DFT results

Task: estimate the transition-state theory with Eckart tunneling on PW6B95-D3(BJ)//ωB97X-D3(BJ) result for the gas-phase ligand exchange MoCp(CO)2(NO) + AlH3 → MoH(CO)2(NO) + AlH2Cp (remark: not checked against measurements; in ωB97M-V at 300 °C it's limited by the products' separation, so only an upper bound; one step's saddle wasn't found in DFT).
Answer: log10 rate constant (cm3 molecule-1 s-1, 100 °C, high-P limit) -38.0, log10 rate constant (cm3 molecule-1 s-1, 200 °C, high-P limit) -31.3, log10 rate constant (cm3 molecule-1 s-1, 300 °C, high-P limit) -26.9 and log10 rate constant (cm3 molecule-1 s-1, 400 °C, high-P limit) -23.9

Q: What does transition-state theory with Eckart tunneling on ωB97M-V//ωB97X-D3(BJ) give for the gas-phase reaction NH3 + cyclo[OSiH2OSiH2OSiH2] → NH2SiH2OSiH2OSiH2OH (second reactant: a molecular model of a siloxane ring of three Si; surface modeled: silica) (remark: not checked against measurements)?
A: The log10 rate constant (cm3 molecule-1 s-1, 100 °C, high-P limit) is -29.4, the log10 rate constant (cm3 molecule-1 s-1, 200 °C, high-P limit) is -25.9, the log10 rate constant (cm3 molecule-1 s-1, 300 °C, high-P limit) is -23.6 and the log10 rate constant (cm3 molecule-1 s-1, 400 °C, high-P limit) is -21.9.

Q: What does transition-state theory with Eckart tunneling on ωB97M-V//ωB97X-D3(BJ) give for the gas-phase oxidative addition Ir(EtCp) + CH3OH → IrH(CH3O)(EtCp) (remark: this method missed its lab check on rates; needs a change of spin, so may be far slower; overstated, as the saddle lies below the reactants; may be far slower at low pressure; strong spin-orbit coupling is left out)?
A: The log10(k∞/cm³ molecule⁻¹ s⁻¹) at 100 °C on the singlet surface is -9.4, the log10(k∞/cm³ molecule⁻¹ s⁻¹) at 200 °C on the singlet surface is -9.5, the log10(k∞/cm³ molecule⁻¹ s⁻¹) at 300 °C on the singlet surface is -10.1 and the log10(k∞/cm³ molecule⁻¹ s⁻¹) at 400 °C on the singlet surface is -10.8.

Task: estimate the transition-state theory with Eckart tunneling on PW6B95-D3(BJ)//ωB97X-D3(BJ) (ωB97X-V for some structures) result for the gas-phase oxidative addition Ru(PhEt) + H2O → RuH(PhEt)(OH) (PhEt: ethylbenzene) (remark: the same calculation in ωB97M-V missed its lab check on rates; needs a change of spin, so may be far slower; may be far slower at low pressure).
Answer: log10(k∞/cm³ molecule⁻¹ s⁻¹) at 100 °C on the singlet surface -17.5, log10(k∞/cm³ molecule⁻¹ s⁻¹) at 200 °C on the singlet surface -16.8, log10(k∞/cm³ molecule⁻¹ s⁻¹) at 300 °C on the singlet surface -16.3 and log10(k∞/cm³ molecule⁻¹ s⁻¹) at 400 °C on the singlet surface -15.9

Task: estimate the transition-state theory with Eckart tunneling on r2SCAN-D4//ωB97X-D3(BJ) result for the formation of RhH(Me-amd)(SiH3)(CO)2 from Rh(Me-amd)(CO)2 and SiH4 by gas-phase oxidative addition (Me-amd: N,N'-dimethylacetamidinate) (remark: the same calculation in ωB97M-V missed its lab check on rates; may be far slower at low pressure).
Answer: log10 rate constant (cm3 molecule-1 s-1, 100 °C, high-P limit) -19.4, log10 rate constant (cm3 molecule-1 s-1, 200 °C, high-P limit) -18.2, log10 rate constant (cm3 molecule-1 s-1, 300 °C, high-P limit) -17.4 and log10 rate constant (cm3 molecule-1 s-1, 400 °C, high-P limit) -16.8

Q: What does transition-state theory with Eckart tunneling on CCSD(T)//ωB97X-D3(BJ) give for the gas-phase reaction HfCl4 + cyclo[OSiH2OSiH2] → Hf(OSiH2OSiH2Cl)Cl3 (second reactant: a molecular model of a siloxane ring of two Si; surface modeled: silica) (remark: not checked against measurements; overstated, as the saddle lies below the reactants; its basis overbinds saddles with such heavy atoms, so the barrier is probably too low)?
A: The log10 rate constant (cm3 molecule-1 s-1, 100 °C, high-P limit) is -9.6, the log10 rate constant (cm3 molecule-1 s-1, 200 °C, high-P limit) is -9.7, the log10 rate constant (cm3 molecule-1 s-1, 300 °C, high-P limit) is -10.1 and the log10 rate constant (cm3 molecule-1 s-1, 400 °C, high-P limit) is -10.5.

Q: What does transition-state theory with Eckart tunneling on CCSD(T)//ωB97X-D3(BJ) give for the protolytic elimination of HCl from SnCl2 + HCOOH to form Sn(HCOO)Cl in the gas phase (remark: the same calculation in ωB97M-V missed its lab check on rates; its basis overbinds saddles with such heavy atoms, so the barrier is probably too low)?
A: The log10 rate constant (cm3 molecule-1 s-1, 100 °C, high-P limit) is -14.7, the log10 rate constant (cm3 molecule-1 s-1, 200 °C, high-P limit) is -14.6, the log10 rate constant (cm3 molecule-1 s-1, 300 °C, high-P limit) is -14.5 and the log10 rate constant (cm3 molecule-1 s-1, 400 °C, high-P limit) is -14.4.

Q: What does transition-state theory with Eckart tunneling on PW6B95-D3(BJ)//ωB97X-D3(BJ) give for the gas-phase abstraction Ru(cymene)(chd) + H → Ru(cyclo[C(CH(CH2)(CH3))CHCHC(CH3)CHCH])(chd) + H2 (chd: 1,3-cyclohexadiene, cymene: p-cymene) (remark: not checked against measurements)?
A: The log10 rate constant (cm3 molecule-1 s-1, 100 °C, high-P limit) is -15.1, the log10 rate constant (cm3 molecule-1 s-1, 200 °C, high-P limit) is -14.2, the log10 rate constant (cm3 molecule-1 s-1, 300 °C, high-P limit) is -13.6 and the log10 rate constant (cm3 molecule-1 s-1, 400 °C, high-P limit) is -13.2.

Task: estimate the transition-state theory with Eckart tunneling on ωB97M-V//ωB97X-D3(BJ) result for the gas-phase protolysis MoO2Br2 + (CH3)3CNH2 → MoO2((CH3)3CNH)Br + HBr (remark: this method missed its lab check on rates).
Answer: log10 rate constant (cm3 molecule-1 s-1, 100 °C, high-P limit) -20.9, log10 rate constant (cm3 molecule-1 s-1, 200 °C, high-P limit) -19.8, log10 rate constant (cm3 molecule-1 s-1, 300 °C, high-P limit) -19.0 and log10 rate constant (cm3 molecule-1 s-1, 400 °C, high-P limit) -18.5

Task: estimate the transition-state theory with Eckart tunneling on ωB97M-V//ωB97X-D3(BJ) result for the gas-phase reaction HfI4 + Si(CH3)(OSiH3)3 → Hf(CH3)I3 + SiI(OSiH3)3 (second reactant: a molecular model of a methyl; surface modeled: a low-k organosilicate) (remark: not checked against measurements; another of the model's groups binds in the highest saddle, which may lie too low).
Answer: log10 rate constant (cm3 molecule-1 s-1, 100 °C, high-P limit) -35.4, log10 rate constant (cm3 molecule-1 s-1, 200 °C, high-P limit) -31.4, log10 rate constant (cm3 molecule-1 s-1, 300 °C, high-P limit) -28.8 and log10 rate constant (cm3 molecule-1 s-1, 400 °C, high-P limit) -26.9

Task: estimate the transition-state theory with Eckart tunneling on PW6B95-D3(BJ)//ωB97X-D3(BJ) result for the gas-phase oxidative addition NbCp(CO)3 + H2 → NbH2Cp(CO)3 (remark: the same calculation in ωB97M-V missed its lab check on rates; in ωB97M-V at 300 °C it's limited by collisions, so only an upper bound; overstated, as the saddle lies below the reactants; may be far slower at low pressure).
Answer: log10 rate constant (cm3 molecule-1 s-1, 100 °C, high-P limit) -8.8, log10 rate constant (cm3 molecule-1 s-1, 200 °C, high-P limit) -8.8, log10 rate constant (cm3 molecule-1 s-1, 300 °C, high-P limit) -8.8 and log10 rate constant (cm3 molecule-1 s-1, 400 °C, high-P limit) -8.8

Task: estimate the transition-state theory with Eckart tunneling on PW6B95-D3(BJ)//ωB97X-D3(BJ) result for the gas-phase silylation NiCp2 + SiH4 → Ni(SiH3)Cp + CpH (remark: not checked against measurements).
Answer: log10 rate constant (cm3 molecule-1 s-1, 100 °C, high-P limit) -35.4, log10 rate constant (cm3 molecule-1 s-1, 200 °C, high-P limit) -30.5, log10 rate constant (cm3 molecule-1 s-1, 300 °C, high-P limit) -27.3 and log10 rate constant (cm3 molecule-1 s-1, 400 °C, high-P limit) -25.0

Q: What does transition-state theory with Eckart tunneling on ωB97M-V//ωB97X-D3(BJ) give for the protolytic ligand substitution of TaCl5(g) with (CH3)2NNH2(g) that produces Ta(CH3N(CH3)NH)Cl4(g) and releases HCl(g) (remark: this method missed its lab check on rates)?
A: The log10 rate constant (cm3 molecule-1 s-1, 100 °C, high-P limit) is -14.9, the log10 rate constant (cm3 molecule-1 s-1, 200 °C, high-P limit) is -15.0, the log10 rate constant (cm3 molecule-1 s-1, 300 °C, high-P limit) is -15.0 and the log10 rate constant (cm3 molecule-1 s-1, 400 °C, high-P limit) is -14.9.

Q: What does transition-state theory with Eckart tunneling on PW6B95-D3(BJ)//ωB97X-D3(BJ) give for the gas-phase addition pathway from MoOCl4 + H2O to Mo(OH)2Cl4 (remark: not checked against measurements; may be far slower at low pressure)?
A: The log10 rate constant (cm3 molecule-1 s-1, 100 °C, high-P limit) is -29.3, the log10 rate constant (cm3 molecule-1 s-1, 200 °C, high-P limit) is -26.1, the log10 rate constant (cm3 molecule-1 s-1, 300 °C, high-P limit) is -23.8 and the log10 rate constant (cm3 molecule-1 s-1, 400 °C, high-P limit) is -22.2.

Q: What does transition-state theory with Eckart tunneling on r2SCAN-D4//ωB97X-D3(BJ) give for the gas-phase reaction CoCp(CO)2 + Si(NH2)4 → Co(NH2)(CO)2 + Si(NH2)3(cyclo[CHCHCHCHCH]) (second reactant: a molecular model of an amino group; surface modeled: silicon nitride) (remark: not checked against measurements; another of the model's groups binds in the highest saddle, which may lie too low; needs a change of spin, so may be far slower)?
A: The common logarithm of the limiting high-pressure second-order rate constant in cm³/(molecule·s) at 100 °C via the triplet pathway is -42.9, the common logarithm of the limiting high-pressure second-order rate constant in cm³/(molecule·s) at 200 °C via the triplet pathway is -37.0, the common logarithm of the limiting high-pressure second-order rate constant in cm³/(molecule·s) at 300 °C via the triplet pathway is -33.2 and the common logarithm of the limiting high-pressure second-order rate constant in cm³/(molecule·s) at 400 °C via the triplet pathway is -30.5.

Q: What does transition-state theory with Eckart tunneling on PBE0-D3(BJ)//ωB97X-D3(BJ) give for gas-phase ligand exchange between NbF5 and Al(CH3)3 to form Nb(CH3)F4 and Al(CH3)2F (remark: not checked against measurements; in ωB97M-V at 300 °C it's limited by collisions, so only an upper bound; overstated, as the saddle lies below the reactants)?
A: The log10 rate constant (cm3 molecule-1 s-1, 100 °C, high-P limit) is -9.5, the log10 rate constant (cm3 molecule-1 s-1, 200 °C, high-P limit) is -9.5, the log10 rate constant (cm3 molecule-1 s-1, 300 °C, high-P limit) is -9.5 and the log10 rate constant (cm3 molecule-1 s-1, 400 °C, high-P limit) is -9.7.

Task: estimate the transition-state theory with Eckart tunneling on ωB97M-V//ωB97X-D3(BJ) result for the protolytic elimination of CH3CHCH2 from Co(CH2CHCH2)(CO)3 + HCOOH to form Co(HCOO)(CO)3 in the gas phase (remark: this method missed its lab check on rates; needs a change of spin, so may be far slower).
Answer: common logarithm of the limiting high-pressure second-order rate constant in cm³/(molecule·s) at 100 °C via the triplet pathway -21.7, common logarithm of the limiting high-pressure second-order rate constant in cm³/(molecule·s) at 200 °C via the triplet pathway -19.8, common logarithm of the limiting high-pressure second-order rate constant in cm³/(molecule·s) at 300 °C via the triplet pathway -18.5 and common logarithm of the limiting high-pressure second-order rate constant in cm³/(molecule·s) at 400 °C via the triplet pathway -17.6

Q: What does transition-state theory with Eckart tunneling on r2SCAN-D4//ωB97X-D3(BJ) give for gas-phase ligand exchange between Si(OCH3)4 and BH3 to form SiH(OCH3)3 and BH2OCH3 (remark: not checked against measurements; overstated, as the saddle lies below the reactants)?
A: The log10 rate constant (cm3 molecule-1 s-1, 100 °C, high-P limit) is -14.5, the log10 rate constant (cm3 molecule-1 s-1, 200 °C, high-P limit) is -14.3, the log10 rate constant (cm3 molecule-1 s-1, 300 °C, high-P limit) is -14.2 and the log10 rate constant (cm3 molecule-1 s-1, 400 °C, high-P limit) is -14.1.

Q: What does transition-state theory with Eckart tunneling on r2SCAN-D4//ωB97X-D3(BJ) give for the gas-phase silylation reaction SiH2Cl2 + SiHCl3 → SiHCl2SiCl3 + H2 (remark: not checked against measurements)?
A: The log10 rate constant (cm3 molecule-1 s-1, 100 °C, high-P limit) is -49.0, the log10 rate constant (cm3 molecule-1 s-1, 200 °C, high-P limit) is -41.7, the log10 rate constant (cm3 molecule-1 s-1, 300 °C, high-P limit) is -36.9 and the log10 rate constant (cm3 molecule-1 s-1, 400 °C, high-P limit) is -33.5.

Q: What does transition-state theory with Eckart tunneling on PW6B95-D3(BJ)//ωB97X-D3(BJ) give for the protolytic elimination of HCl from RhCl(CO)2 + H2O2 to form Rh(OOH)(CO)2 in the gas phase (remark: the same calculation in ωB97M-V missed its lab check on rates)?
A: The log10 rate constant (cm3 molecule-1 s-1, 100 °C, high-P limit) is -17.2, the log10 rate constant (cm3 molecule-1 s-1, 200 °C, high-P limit) is -16.6, the log10 rate constant (cm3 molecule-1 s-1, 300 °C, high-P limit) is -16.2 and the log10 rate constant (cm3 molecule-1 s-1, 400 °C, high-P limit) is -15.9.

Q: What does transition-state theory with Eckart tunneling on ωB97M-V//ωB97X-D3(BJ) give for the gas-phase silylation reaction Ti(CH3)Cl3 + Si2H6 → Ti(SiH3)Cl3 + SiH3CH3 (remark: not checked against measurements; a lower saddle may exist)?
A: The log10 rate constant (cm3 molecule-1 s-1, 100 °C, high-P limit) is -37.5, the log10 rate constant (cm3 molecule-1 s-1, 200 °C, high-P limit) is -32.8, the log10 rate constant (cm3 molecule-1 s-1, 300 °C, high-P limit) is -29.8 and the log10 rate constant (cm3 molecule-1 s-1, 400 °C, high-P limit) is -27.6.

Q: What does transition-state theory with Eckart tunneling on PBE0-D3(BJ)//ωB97X-D3(BJ) give for the gas-phase ligand exchange Nb((CH3)3CN)(N(CH3)2)3 + AlH3 → NbH((CH3)3CN)(N(CH3)2)2 + AlH2(N(CH3)2) (remark: not checked against measurements; in ωB97M-V at 300 °C it's limited by collisions, so only an upper bound; overstated, as the saddle lies below the reactants; the pair may be trapped as a complex)?
A: The log10 rate constant (cm3 molecule-1 s-1, 100 °C, high-P limit) is -9.4, the log10 rate constant (cm3 molecule-1 s-1, 200 °C, high-P limit) is -9.3, the log10 rate constant (cm3 molecule-1 s-1, 300 °C, high-P limit) is -9.3 and the log10 rate constant (cm3 molecule-1 s-1, 400 °C, high-P limit) is -9.2.

Q: What does transition-state theory with Eckart tunneling on ωB97M-V//ωB97X-D3(BJ) give for the gas-phase silylation MoF5 + SiH4 → Mo(SiH3)F4 + HF (remark: not checked against measurements)?
A: The log10 rate constant (cm3 molecule-1 s-1, 100 °C, high-P limit) is -33.3, the log10 rate constant (cm3 molecule-1 s-1, 200 °C, high-P limit) is -29.1, the log10 rate constant (cm3 molecule-1 s-1, 300 °C, high-P limit) is -26.3 and the log10 rate constant (cm3 molecule-1 s-1, 400 °C, high-P limit) is -24.2.

Q: What does transition-state theory with Eckart tunneling on ωB97M-V//ωB97X-D3(BJ) give for the gas-phase reaction Al(CH3CH(CH3)O)(CH3)2 + Si(OOH)(OSiH3)3 → Al(OOSi(OSiH3)3)(CH3CH(CH3)O)(CH3) + CH4 (second reactant: a molecular model of a hydroperoxide; surface modeled: silica) (remark: not checked against measurements; another of the model's groups binds in the highest saddle, which may lie too low; overstated, as the saddle lies below the reactants)?
A: The log10 rate constant (cm3 molecule-1 s-1, 100 °C, high-P limit) is -16.3, the log10 rate constant (cm3 molecule-1 s-1, 200 °C, high-P limit) is -16.9, the log10 rate constant (cm3 molecule-1 s-1, 300 °C, high-P limit) is -17.2 and the log10 rate constant (cm3 molecule-1 s-1, 400 °C, high-P limit) is -17.4.

Q: What does transition-state theory with Eckart tunneling on PW6B95-D3(BJ)//ωB97X-D3(BJ) give for the gas-phase abstraction Ni(tmeda)Cl2 + CH3 → Ni(CH3N(CH3)CH2CHN(CH3)CH3)Cl2 + CH4 (tmeda: tetramethylethylenediamine) (remark: not checked against measurements; spin-contaminated)?
A: The log10 rate constant (cm3 molecule-1 s-1, 100 °C, high-P limit) is -17.2, the log10 rate constant (cm3 molecule-1 s-1, 200 °C, high-P limit) is -16.5, the log10 rate constant (cm3 molecule-1 s-1, 300 °C, high-P limit) is -16.0 and the log10 rate constant (cm3 molecule-1 s-1, 400 °C, high-P limit) is -15.6.

Q: What does transition-state theory with Eckart tunneling on CCSD(T)//ωB97X-D3(BJ) give for SiF4 + CH3 → SiF3 + CH3F (abstraction, gas phase) (remark: this method's rates of abstraction were about tenfold off measurements)?
A: The log10 rate constant (cm3 molecule-1 s-1, 100 °C, high-P limit) is -54.3, the log10 rate constant (cm3 molecule-1 s-1, 200 °C, high-P limit) is -45.4, the log10 rate constant (cm3 molecule-1 s-1, 300 °C, high-P limit) is -39.5 and the log10 rate constant (cm3 molecule-1 s-1, 400 °C, high-P limit) is -35.4.

Task: estimate the transition-state theory with Eckart tunneling on r2SCAN-D4//ωB97X-D3(BJ) result for gas-phase ligand exchange between WO2Cl2 and AlH3 to form WH(O)2Cl and AlH2Cl (remark: not checked against measurements; in ωB97M-V at 300 °C it's limited by collisions, so only an upper bound; overstated, as the saddle lies below the reactants).
Answer: log10 rate constant (cm3 molecule-1 s-1, 100 °C, high-P limit) -9.4, log10 rate constant (cm3 molecule-1 s-1, 200 °C, high-P limit) -9.3, log10 rate constant (cm3 molecule-1 s-1, 300 °C, high-P limit) -9.3 and log10 rate constant (cm3 molecule-1 s-1, 400 °C, high-P limit) -9.3

Q: What does transition-state theory with Eckart tunneling on CCSD(T)//ωB97X-D3(BJ) give for the oxidative addition reaction RhCl(CO) + HCl → RhHCl2(CO) in the gas phase (remark: the same calculation in ωB97M-V missed its lab check on rates; needs a change of spin, so may be far slower; may be far slower at low pressure; a path in another spin may be far faster; its basis overbinds saddles with such heavy atoms, so the barrier is probably too low)?
A: The common logarithm of the limiting high-pressure second-order rate constant in cm³/(molecule·s) at 100 °C via the triplet pathway is -17.0, the common logarithm of the limiting high-pressure second-order rate constant in cm³/(molecule·s) at 200 °C via the triplet pathway is -15.8, the common logarithm of the limiting high-pressure second-order rate constant in cm³/(molecule·s) at 300 °C via the triplet pathway is -15.0 and the common logarithm of the limiting high-pressure second-order rate constant in cm³/(molecule·s) at 400 °C via the triplet pathway is -14.4.

Task: estimate the transition-state theory with Eckart tunneling on PW6B95-D3(BJ)//ωB97X-D3(BJ) result for the gas-phase oxidative addition NbCp(CO)3 + SiH4 → NbH(SiH3)Cp(CO)3 (remark: the same calculation in ωB97M-V missed its lab check on rates; in ωB97M-V at 300 °C it's limited by collisions, so only an upper bound; overstated, as the saddle lies below the reactants; may be far slower at low pressure).
Answer: log10 rate constant (cm3 molecule-1 s-1, 100 °C, high-P limit) -9.4, log10 rate constant (cm3 molecule-1 s-1, 200 °C, high-P limit) -9.3, log10 rate constant (cm3 molecule-1 s-1, 300 °C, high-P limit) -9.3 and log10 rate constant (cm3 molecule-1 s-1, 400 °C, high-P limit) -9.3

Task: estimate the transition-state theory with Eckart tunneling on PBE0-D3(BJ)//ωB97X-D3(BJ) result for the gas-phase silylation Cu(iPr-amd) + Si2H6 → Cu(SiH3) + SiH3N(C(CH3)(NCH(CH3)2))(CH(CH3)2) (iPr-amd: N,N'-diisopropylacetamidinate) (remark: not checked against measurements; overstated, as the saddle lies below the reactants).
Answer: log10 rate constant (cm3 molecule-1 s-1, 100 °C, high-P limit) -9.6, log10 rate constant (cm3 molecule-1 s-1, 200 °C, high-P limit) -10.5, log10 rate constant (cm3 molecule-1 s-1, 300 °C, high-P limit) -11.3 and log10 rate constant (cm3 molecule-1 s-1, 400 °C, high-P limit) -11.9

Task: estimate the transition-state theory with Eckart tunneling on PBE0-D3(BJ)//ωB97X-D3(BJ) result for the gas-phase protolysis Pt(acac)2 + HCOOH → Pt(HCOO)(acac) + Hacac (Hacac: acetylacetone (enol), acac: acetylacetonate) (remark: the same calculation in ωB97M-V missed its lab check on rates; part of the path wasn't followed, so the barrier may be higher).
Answer: log10 rate constant (cm3 molecule-1 s-1, 100 °C, high-P limit) -21.1, log10 rate constant (cm3 molecule-1 s-1, 200 °C, high-P limit) -19.7, log10 rate constant (cm3 molecule-1 s-1, 300 °C, high-P limit) -18.7 and log10 rate constant (cm3 molecule-1 s-1, 400 °C, high-P limit) -18.0

Task: estimate the transition-state theory with Eckart tunneling on r2SCAN-D4//ωB97X-D3(BJ) result for the gas-phase reaction HfCpCl3 + Si(CH3)(OSiH3)3 → Hf(CH3)Cl3 + Si(OSiH3)3(cyclo[CHCHCHCHCH]) (second reactant: a molecular model of a methyl; surface modeled: a low-k organosilicate) (remark: not checked against measurements; another of the model's groups binds in the highest saddle, which may lie too low; part of the path wasn't followed, so the barrier may be higher).
Answer: log10 rate constant (cm3 molecule-1 s-1, 100 °C, high-P limit) -50.1, log10 rate constant (cm3 molecule-1 s-1, 200 °C, high-P limit) -43.3, log10 rate constant (cm3 molecule-1 s-1, 300 °C, high-P limit) -38.7 and log10 rate constant (cm3 molecule-1 s-1, 400 °C, high-P limit) -35.5